Compound, Symmetry, Case, Functional, Remark, Electron effective mass m* [m0], lab value
Sn3SeO6, "P-1, triclinic", +1.6% biaxial (001) strain at constant perpendicular cell length, DFT-LDA, -, 0.64, -
WMoS3Se, -, "sheet, +1.6% uniaxial strain in its plane, at right angles to a shortest lattice vector", r2SCAN meta-GGA, -, 0.37, -
AlSb, -, (111)-plane biaxial strain: +2.4%, DFT (PBE), -, 0.16, "unstrained AlSb (zincblende, F-43m): electron mass 0.39 m_e"
defect chalcopyrite CdIn2Te4, "I-4, tetragonal", -, DFT-LDA, -, 0.08, "electron mass 0.15 m_e (approximate, thermoelectric power)"
Ba3TiO5, "I4/mcm, tetragonal", (110)-plane biaxial strain: -0.5%, DFT (PBE), doubtful, 1.50, -
Si3GeO8, "C2, monoclinic", sheared by +1.12% between the [010] and [001] axes, WC, -, 0.61, -
AlAs, -, (001)-plane biaxial strain: +0.5%, DFT (PBEsol), doubtful: the result may have an error that comes from the set-up or the analysis, 0.32, "unstrained AlAs (zinc blende, F-43m): electron mass 0.71 m_e (density-of-states)"
W4SSe7, "P3m1, trigonal", (0001)-plane biaxial strain: -2.4%, PBE+D3(BJ), -, 0.42, -
InAl3O6, Cm, -0.5% biaxial strain in the (001) plane, PBE+D3(BJ), -, 0.34, -
pyrophanite (MnTiO3), -, -, PBEsol+U, doubtful, 3.01, -
Li4NH, I41/a, -2% biaxial strain in the (100) plane, DFT (PBE), -, 0.50, -
CdZnS2, P3m1, "+3% biaxial strain in the (0001) plane, other dimensions held", PBE+U, -, 0.15, -
TiSiC2, "P3m1, trigonal", (0001)-plane biaxial strain: +1.5%, DFT-LDA, -, 0.85, -
Li2AgAlN2, Pmn21, -, DFT (PBE), -, 0.32, -
2H-SiC, -, (10-10)-plane biaxial strain: -1.2%, DFT (PBEsol), -, 0.35, unstrained SiC (phase not stated): electron mass 0.6 m_e (mean value)
InGaS2, "P-6m2, hexagonal", -, vdW-DF-cx, -, 0.15, -
K2SnCl6, P21/c, -, DFT-LDA, -, 0.70, -
Ga5AlP6, C222, +1.2% biaxial strain in the (001) plane, DFT (PBEsol), -, 0.31, -
Ge4SSe3, "Pm, monoclinic", -, DFT-LDA, -, 0.23, -
Mg5HgSTe2Se3, "Cm, monoclinic", -, DFT (PBEsol), -, 0.15, -
MoW3S8, Imm2, -, r2SCAN+rVV10, doubtful, 0.58, -
Ag2PbO2, "C2/c, monoclinic", -, r2SCAN meta-GGA, -, 0.53, -
GeSi2, "P-3m1, trigonal", +2% biaxial (0001) strain at constant perpendicular cell length, GFN1-xTB (tight binding), -, 0.32, -
rock-salt AgCl, Fm-3m, +0.8% biaxial strain in the (111) plane, GFN1-xTB (tight binding), -, 0.74, unstrained AgCl (Fm-3m): electron mass 0.43 m_e (polaron)
Nb2O5, "Pmmn, orthorhombic", +2.25% biaxial (010) strain at constant perpendicular cell length, r2SCAN+rVV10, -, 0.79, "Nb2O5 (α): electron mass 4 m_e (oxygen-deficient, n-type, Seebeck effect)"
LaLuAl2O6, "I-42m, tetragonal", at p = 6 GPa, r2SCAN+D3(BJ), -, 0.68, -
Al2S3, "Cc, monoclinic", -4.5% biaxial (001) strain at constant perpendicular cell length, DFT (PBEsol), -, 0.44, -
γ-CuI, -, (111)-plane biaxial strain: -2%, rSCAN, -, 0.18, "unstrained CuI (γ, zincblende, F-43m): electron mass 0.3 m_e"
SiO2, "Fddd, orthorhombic", +0.5% [100] uniaxial strain, DFT (PBE), -, 0.56, "SiO2 (amorphous): electron mass 0.5 m_e (film, tunnelling effective mass, thermally grown thin oxide, Fowler-Nordheim tunnelling)"
NaCdP, P63mc, -, PBE+D3(BJ), doubtful: the gap is so narrow that the bands may be inverted, 0.04, -
TiO2-II, Pbcn, -1% biaxial strain in the (100) plane, DFT-LDA, doubtful, 2.02, "unstrained TiO2 (anatase, I41/amd): electron mass 1 m_e (smallest effective mass, slightly oxygen-deficient)"
Cu2ScGaO4, "P-3m1, trigonal", -, PBE+U, -, 0.41, -